Computed values

r2SCAN+rVV10 gives a gain peak (mostly the symmetric C-H stretch of CH3 bonded to N) in the infrared difference spectrum (after less before, reacting groups only, field normal to the surface, 20 cm-1 line width) of the step Ti(NMe2)4 → Ti(NMe2)3* + NMe2* on Ru(0001)-(2×2)-O (hcp hollow, 1/4 ML) (cell area 1.0 nm²) (remark: such values missed their lab check in r2SCAN+rVV10; the product may have lower forms) a wave number (harmonic) of 2927 1/cm. r2SCAN+rVV10 predicts that the band of the Si-O stretch of O bonded to Hf and Si (mixed with the Hf-O stretch of O bonded to Hf and Si; one mode per cell) at the reacting site after the step O-H* + HfCp2Cl2 → O-Hf(C5H5)2Cl* + HCl on alpha-cristobalite SiO2 (101) surface carrying 4.9 × 10¹⁴ single silanols/cm² (cell area 1.6 nm²) (remark: such values missed their lab check in r2SCAN+rVV10; the product may have lower forms) has a wave number (harmonic) of 1046 1/cm and a harmonic wavenumber after deuteration (H → D) of 1045 1/cm. rev-vdW-DF2 gives the band of the bend of OH bonded to Ga and W (the higher in wavenumber of 2 such; one mode per cell) at the reacting site before the step O-WF5* + H2O → O-WF4(OH)* + HF (earlier: WF6 binds at O-H and loses F as HF) on a-InGaZnO4 with 6.9 surface OH sites per nm² (cell area 1.2 nm²) (remark: such values missed their lab check in r2SCAN+rVV10; one small patch, and a learned potential made the glass) a wave number (harmonic) of 914 1/cm. DFT-PBEsol predicts that the band of the antisymmetric deformation of CH3 bonded to Mo and Si (mixed with the umbrella of CH3 bonded to Mo and Si; the lower in wavenumber of 2 such; one mode per cell) at the reacting site before the step Cl* + SiMe3* → SiMe3Cl (earlier: SiMe3Cl dissociates at its bond to Cl) on bare Mo(110) surface (cell area 1.1 nm²) (remark: such values missed their lab check in r2SCAN+rVV10) has a wave number (harmonic) of 1214 1/cm. DFT-PBEsol gives the band of the bend of OH bonded to two Al (the 2nd highest in wavenumber of 4 such; 2 modes per cell) at the reacting site after the step O-H* + Si(nPr)Cl3 → O-Si(nPr)Cl2* + HCl on hydroxylated α-Al2O3(0001), with 15.3 bridging OH per nm² (1.4 nm² cell) (remark: such values missed their lab check in r2SCAN+rVV10; the product may have lower forms; less sure, as it couples to atoms that were held) an intensity-weighted mean harmonic frequency of 851 1/cm. DFT-PBEsol predicts that the band of the Si-O stretch of OH bonded to Si (mixed with the bend of OH bonded to Si; motion of the slab's own bonds; 5 modes per cell) at the reacting site after the step O-H* + HfCl4 → O-HfCl3* + HCl on silicon (111) surface terminated with one OH group per outermost atom (cell area 1.2 nm²) (remark: an idealized termination; the product may have lower forms) has an intensity-weighted mean harmonic frequency of 800 1/cm. DFT-PBEsol gives the band of the scissor of NH2 bonded to Si (one mode per cell) at the reacting site before the step N-HfCl2(NH2)* + NH3 → N-HfCl(NH2)2* + HCl (earlier: HfCl4 binds at N-H and loses Cl as HCl, then NH3 replaces the grafted group's Cl with NH2, releasing HCl) on β-Si3N4(0001) with 6.0 NH2 and 6.0 NH per nm² (1.5 nm² cell) (remark: such values missed their lab check in r2SCAN+rVV10) a wave number (harmonic) of 1535 1/cm. rev-vdW-DF2 gives the band of the Hf-O stretch of OH bonded to Hf (mixed with the bend of OH bonded to Hf; 2 modes per cell) at the reacting site before the step O-H* + HfCl4 → O-HfCl3* + HCl on amorphous HfO2 with 6.7 OH per nm² (1.2 nm² cell) (remark: such values missed their lab check in r2SCAN+rVV10; one small patch, and a learned potential made the glass) an intensity-weighted mean harmonic frequency of 544 1/cm. rev-vdW-DF2 predicts that the band of the rock of CH3 bonded to N (mixed with the antisymmetric N-C stretch of CH3 bonded to N; the 3rd highest in wavenumber of 3 such; one mode per cell) at the reacting site after the step SiMe3(NMe2) → SiMe3* + NMe2* on (-111)-oriented monoclinic ZrO2 with a bare surface (cell area 1.3 nm²) (remark: such values missed their lab check in r2SCAN+rVV10; the product may have lower forms) has a wave number (harmonic) of 1014 1/cm.